First-principles data

Calculations on a neutral Ga antisite on the As site in As2Ga4InSb3 (space group Cm) (30-atom cell, from the pure elements) with GGA-PBEsol (remark: doubtful) yield a defect formation enthalpy ΔHf of 1.24 eV. With r²SCAN, we obtain for a neutral vacant As site (site 2 of 3) in Al5As5GaP (space group R3) (24-atom cell) an average outward displacement of the defect's nearest neighbors of -0.228 Å and a largest displacement magnitude among host-lattice atoms of 0.547 Å. With r²SCAN, we obtain for CoNiTe2Y6 (space group Pm) a V/N of 26.0 Å³ per atom. Calculations on Ti substituting for Yb in C15 Co2Yb (12.5% Ti) with GGA-PBEsol yield a change in average atomic volume of -2.158 %. With mBEEF, we obtain for As substituting for Si (site 1 of 8) in SnSi8C (space group P1) (1 in 32) a computed electronic gap between occupied and empty levels of 0.000 eV. With GGA-PBEsol, we obtain for As substituting for S in Cu2Rb2STe (space group Amm2) (1 in 6) a substitutional energy of 2.23 eV. Calculations on an ordered GaAs0.6Sb0.4(100) slab (space group I-4m2) (6.2 Å film) with HSE yield a computed E_gap of 0.52 eV. As measured, GaAs0.6Sb0.4 (alloy, F-43m) has a band gap of 0.95 eV (298 K, E0 transition; flash-evaporated films and bulk samples, optical measurement). With SCAN0, we obtain for LaNaSe2 (space group R-3m) a computed largest spacing between adjacent energy levels near the Fermi level of 4.029 eV and a computed electronic gap between occupied and empty levels of 4.029 eV. With r²SCAN, we obtain for a neutral vacant Mn site in FeInMn2N (space group P4/mmm) (30-atom cell) a density of states N(E) averaged over approximately EF ± 0.4 eV of 0.519 states/eV per atom, a spin polarisation in the vicinity of the Fermi level of -35.59 %, a total magnetization of the cell of 50.93 Bohr magnetons and a maximum site-projected spin moment of 3.327 Bohr magnetons. With HSE, we obtain for a (110) film of BaPdGa (about 10 Å thick (on the ordered crystal's own axes)) a computed E_gap of 0.00 eV. With r²SCAN, we obtain for the (001) surface of TiPdAu2 (space group Pmmn) (9.9 Å film) a surface energy σ of 1.39 J/m^2. With rev-vdW-DF2, we obtain for AuRbS2 (space group P4/mbm) (remark: doubtful: it includes the strain energy of another functional's geometry) a formation energy from the elements of -0.67 eV atom⁻¹.